First-principles data

| Compound | Space group | Case | Functional | Remark | Result |
|---|---|---|---|---|---|
| β-Sn symmetric tilt GB (rotation axis [010], GB plane (503)) | - | - | DFT-PBEsol | not checked against measurements; the work of separation may be too high; the cut leaves faces that lie above the crystal's plain ones; may depend on the cell's size; the boundary is a wide layer | work of separation 0.89 J/m² |
| clean AlAs(110) | - | reaction Mg (adatom) + Al (top layer) → Mg (top layer) + Al (adatom) (an adatom's exchange into the top layer), 1.36 nm² cell | rev-vdW-DF2//r2SCAN+rVV10 | not checked against measurements; its electronic state is in doubt | activation barrier 1.80 eV; reverse barrier 1.32 eV |
| pristine Ru(0001) | - | reaction [S]* + HfCl4 → Cl* + [S]HfCl3* at a full inhibitor layer of benzenethiol (bound by PhSH → C6H5* + S* + ½ H2; 1.9 per nm²), 1.57 nm² supercell | rev-vdW-DF2//r2SCAN+rVV10 | not checked against measurements | reaction energy (from the separated reactants to the adsorbed products) -0.03 eV |
| Ge dangling bond (Ge_3≡Ge•) with added H near the Al2O3/Ge(001) interface | - | 0.5 Å deep in Ge, interface 2, bottom Ge(001)/Al2O3 interface | hybrid DFT (HSE06) | one site in one model | net spin moment (charge state 0) 0.00 μB |
| HfZrO4 | Cmmm | F on O's site, on the 4g site with 1 Hf + 2 Zr neighbours at a mean 2.10 Å | DD-RSH-CAM | a lower state may be missing; the carriers may be the host's own; a charge may not be stable; this method missed its lab check | transition level above valence band (0/-1) 6.16 eV; transition level below conduction band (0/-1) 0.29 eV |
| HfO2 (hafnium(IV) oxide) | Pca21 | interstitial Au | DFT (r2SCAN) | the spin is unsure; a lower state may be missing | unpaired electrons (charge +4) 1; unpaired electrons (charge +3) 0.0; unpaired electrons (charge +1) 0.0; unpaired electrons (charge -1) 0.0; local moment on the Au atom (charge +4, in its PAW sphere) 0.27 μB |
| the aqueous oxidation of the Si-Si bond of SiHF-Si on an edge of a ten-atom cage cut from silicon and capped with H, as on a (100) face (a cluster model of silicon) by H2O2 | - | 3 further explicit waters, etchant at 1 mol/L, multistep oxidation | ωB97M-V/C-PCM//B3LYP-D4 | this method missed its lab check | Gibbs energy of the reactant complex relative to the separated reactants (25 °C) 25.5 kJ/mol; Gibbs energy of the intermediate relative to the separated reactants (adduct, 25 °C) 52.1 kJ/mol; Gibbs energy of the second transition state relative to the separated reactants (Si-O forms, Si-Si breaks, O-O breaks and 2 H transfers, 25 °C) 98.4 kJ/mol; Gibbs energy of the product complex relative to the separated reactants (25 °C) -471.1 kJ/mol |
| wurtzite Al0.75Sc0.25N:Hf with 6.25% cation-site substitution and 2.08% of cation sites vacant for charge compensation | - | (0001) film, +1% epitaxial strain, one Al32Sc12Hf3N48 SQS supercell, single-domain state | DFT (LDA) | the same calculation in r2SCAN+rVV10 missed its lab check | piezoelectric constant d33,f of a clamped film (along its normal) 19.88 pm/V |
| gas-phase dissociative electron attachment e⁻ + AlH2Ph → AlHPh + H⁻ | - | - | CCSD(T)//ωB97X-D3(BJ) | not checked against measurements | thermochemical threshold energy at 0 K 2.92 eV |
| w-aluminium nitride | - | C replacing Al, charge state 0, 1 unpaired spin, C displaced from the lattice site, defect density 1e20 cm⁻³ | PBEsol (partly with r2SCAN force constants) + T-matrix and Boltzmann transport | the same calculation in r2SCAN missed its lab check; leaves out scattering by the defect's spin or reorientation | mean phonon-defect scattering rate (2 THz) 0.36 ns⁻¹; mean phonon-defect scattering rate (3 THz) 1.9 ns⁻¹; mean phonon-defect scattering rate (4 THz) 6.9 ns⁻¹; mean phonon-defect scattering rate (6 THz) 80 ns⁻¹; mean phonon-defect scattering rate (8 THz) 110 ns⁻¹; mean phonon-defect scattering rate (12 THz) 120 ns⁻¹ |
| polar orthorhombic (Pca21) HfO2 with La on 3.12% of the cation sites and Nb on 3.12% of the cation sites | - | mechanically free, single Hf30LaNbO64 SQS, monodomain, long axis as 1, polarization as 3, sign of P taken from the fluorite reference | DFT (r2SCAN) | not checked against measurements | elastic constant C44 93 GPa; elastic constant C55 87 GPa; elastic constant C66 129 GPa |
| gas-phase dissociative ionization e⁻ + NiCl2(cod) → NiCl(cod) + Cl⁺ + 2 e⁻ | - | cod: 1,5-cyclooctadiene | PBE0-D3(BJ)//ωB97X-D3(BJ) | not checked against measurements; the double hybrid and the other functionals disagree | thermochemical threshold energy at 0 K 15.66 eV |
| Ir (iridium) | Fm-3m | stretched along [110], otherwise unconstrained | DFT (r2SCAN) | - | true tensile stress (at 1% tensile strain) 5.81 GPa; true tensile stress (at 2.5% tensile strain) 13.3 GPa; true tensile stress (at 5% tensile strain) 23.0 GPa; true tensile stress (at 7.5% tensile strain) 28.7 GPa |
| Hf2Si2O5N2 in the amorphous state | - | reaction Hf-O + HF → Hf-F + H-O of one molecule with one Hf-O bond, at one 1.96 Å bond picked for a low product, with the attacked Hf bonded to 6 O, and the leaving O to 2 Hf at an angle of 147° to the bond, before the molecule comes | r2SCAN+rVV10 | a learned potential made the glass | Bader charge of the attacked Hf 2.64 e; Bader charge of the leaving O -1.21 e |
| sphalerite-type Ga0.75Sc0.25N with Y occupying 12.5% of the cation sublattice | - | stress-free, Ga30Sc12Y6N48 SQS supercell, one configuration | r2SCAN+rVV10 | not checked against measurements | energy relative to the wurtzite phase 78.1 meV per formula unit |
| the reaction Al(Me-amd)* → Al* + Me-amd* on Al-terminated θ-CuAl2(001) precovered with 10.9 Al per nm² | - | 1.46 nm² cell, Me-amd: N,N'-dimethylacetamidinate | RPBE//rev-vdW-DF2 | an adsorbed state may be short-lived; the saddle has no imaginary mode on a rigid slab; the surface itself rearranges | reverse activation barrier from the separately adsorbed products 0.72 eV |
| amorphous In-Ga oxide (In:Ga = 3:1) | - | In atom (bonded to 6 O; 3.93 Å from the defect) at an O vacancy (charge +2; the missing O was bonded to 1 In and 2 Ga; nearest metals Ga at 2.1 Å, In at 2.3 Å, Ga at 2.8 Å, In at 3.4 Å and Ga at 3.4 Å) | HSE06 on r2SCAN geometries | such values missed their lab check, which had only other elements; a learned potential made the glass; includes a lasting rearrangement of the glass | quadrupole coupling C_Q of ¹¹⁵In -280 MHz |
| amorphous SiO2 with 4.1 OH per nm² | - | tetrakis(dimethylamido)zirconium adsorbed on a full inhibitor layer of (dimethylamino)trimethylsilane (bound by SiMe3(NMe2) + H* → SiC3H9* + C2H7N; 2.8 per nm²), less one molecule per cell,, 1.45 nm² cell | transition-state theory on ωB97M-V//r2SCAN+rVV10 | not checked against measurements; one patch of a glass that a learned potential made; the slab has a lower form; with estimated vibrations | Arrhenius activation energy of molecular desorption (250 °C) 0.73 eV; log10 of the rate constant of molecular desorption in s⁻¹ (150 °C) 10.2; log10 of the rate constant of molecular desorption in s⁻¹ (250 °C) 11.9; log10 of the rate constant of molecular desorption in s⁻¹ (350 °C) 13.0 |
| CaCu5-type Cu5Y | - | - | r2SCAN + spin-orbit coupling | not checked against measurements | product ρλ of resistivity and mean free path (constant mean free path, along a) 13.6 ×10⁻¹⁶ Ω m²; product ρλ of resistivity and mean free path (constant mean free path, along c) 6.16 ×10⁻¹⁶ Ω m²; product ρλ of resistivity and mean free path (constant mean free path, averaged over directions) 9.71 ×10⁻¹⁶ Ω m² |
| amorphous Al2O3 surface bearing 7.2 OH groups per nm² | - | reaction O-H* + SiH4 → O-SiH3* + H2, 1.11 nm² supercell | HSE06-D3(BJ)//r2SCAN+rVV10 | r2SCAN+rVV10 missed its lab check on barriers; a higher saddle may lie on the way; an unconfirmed saddle; includes a surface proton's move; one patch of a glass that a learned potential made; other bonds change too; the slab has a lower form | activation barrier (from the adsorbed state) 0.91 eV |
| an N vacancy near the interface of Si2N2O on Si(001) | - | 2.6 Å into the amorphous Si2N2O from interface 2, at a site bonded to 3 Si | DFT (r2SCAN) | one site in one model; one charge is only metastable; the defect moves or rebonds away from this site; a lower state of another sort isn't counted; the same calculation in HSE06 missed its lab check | transition level above valence band of Si (0/-1) 1.15 eV |
| gas-phase reaction SiBr3N(CH3)2 → CH3NCH2 + SiHBr3 | - | - | ωB97M-V//PBE0-D3(BJ) in PySCF | this method missed its lab check on main-group barriers | activation enthalpy at 298 K (one step) 309.1 kJ/mol |
| Al0.25Ga0.75N capped with Si3N4 on its polar surfaces | - | N atom (bonded to 2 Si at 1.64 to 1.65 Å with an angle of 151°; 3.8 Å from the defect's centre; 1.7 Å into the amorphous Si3N4 from the interface at the N face (000-1) of Al0.25Ga0.75N) at an N vacancy (charge -1; 1.4 Å into the amorphous Si3N4 from the interface at the N face (000-1) of Al0.25Ga0.75N) in a stack | HSE06 ΔSCF | atoms' shifts narrowly missed their lab check; one small model of the interface; includes this model's interface dipole | core-level N 1s binding-energy shift (relative to the mean line inside the Al0.25Ga0.75N without the defect) -2.06 eV |
| rutile titanium(IV) oxide | P42/mnm | Ir replacing Ti | G0W0@r2SCAN + r2SCAN relaxation energies | spin-orbit coupling matters here, and is left out; less sure for a partly filled d or f shell; the host's gap is unsure; not converged with the cell's size; not checked against measurements | transition level above valence band (0/-1) 1.65 eV |
| ligand redistribution SiCl(CH3)3(g) + AlH3(g) → SiHCl(CH3)2(g) + AlH2(CH3)(g) | - | - | ωB97X-D3(BJ) | - | Si-C distance (reacting bond in the first reactant) 1.86 Å; Si-C Mayer bond order (reacting bond in the first reactant) 1.15; Hirshfeld charge on the Si in the first reactant 0.39 e; Al-H distance (reacting bond in the second reactant) 1.59 Å; Al-H Mayer bond order (reacting bond in the second reactant) 0.95; Hirshfeld charge on the Al in the second reactant 0.49 e |
| Al/Sc-terminated Al3Sc(111) surface with adsorbed CpAl(CH3CH(CH2)CH3)2 | - | - | detailed balance with unit sticking on optB88-vdW//rev-vdW-DF2 | the same calculation in rev-vdW-DF2 missed its lab check on binding energies | log10 of the desorption rate constant in s⁻¹ (200 °C) 1.9; log10 of the desorption rate constant in s⁻¹ (300 °C) 4.9; log10 of the desorption rate constant in s⁻¹ (400 °C) 7.0 |
| calcium- and zirconium-codoped wurtzite GaN, with 12.5% and 12.5% of cation sites occupied, respectively | - | stress-free, Ga36Ca6Zr6N48 SQS supercell, one configuration | r2SCAN+rVV10 | not checked against measurements | longitudinal sound speed along c at open circuit 6.90 km/s |
| AlClF2* on Al/Ir-terminated IrAl(110) | - | - | detailed balance with unit sticking on optB88-vdW//rev-vdW-DF2 | the same calculation in rev-vdW-DF2 missed its lab check on binding energies | log10 of the desorption rate constant in s⁻¹ (200 °C) -6.3; log10 of the desorption rate constant in s⁻¹ (300 °C) -2.2; log10 of the desorption rate constant in s⁻¹ (400 °C) 0.7 |
| amorphous InGaZnO4 with 6.9 OH per nm² | - | reaction O-H* + HfCl4 → O-HfCl3* + HCl at a full inhibitor layer of (dimethylamino)trimethylsilane (bound by SiMe3(NMe2) + H* → SiC3H9* + C2H7N; 3.4 per nm²), 1.16 nm² cell | HSE06-D3(BJ)//r2SCAN+rVV10 | not checked against measurements; a product has no bond to the surface, and might desorb; a surface atom is drawn up, over an unknown barrier; one patch of a glass that a learned potential made; the slab has a lower form | reaction energy (from the separated reactants to the separated products) 0.90 eV |
| Si2H6/Si(100)-(2×1)-H (one H bonded to each dimer atom) | - | adsorbed as the whole molecule, 0.85 per square nanometre | r2SCAN+rVV10 | some Bader basins are ill defined | net Bader charge on the adsorbate -0.02 e |
| beta-Ga2O3 | C2/m | vacancy of O, on the O site with 4 Ga neighbours at a mean 2.01 Å, net spin 0 μB at charge +2 and 1 μB at charge +1, in a metastable form at charge +1 | DFT (r2SCAN) | one charge is never the lowest (negative U); this method missed its lab check | transition level above valence band (+2/+1) 2.91 eV; transition level below conduction band (+2/+1) 0.12 eV |
| amorphous mixed oxide of indium, gallium and zinc in the atomic proportions 3:1:1 | - | In atom (bonded to 5 O; 3.35 Å from the defect) at interstitial H (charge +1; as a hydroxyl; nearest metals In at 2.6 Å, In at 2.7 Å, Zn at 2.9 Å, In at 2.9 Å and In at 3.1 Å) | LAK on r2SCAN geometries | such values missed their lab check, which had only other elements; a learned potential made the glass | quadrupole coupling C_Q of ¹¹⁵In -311 MHz |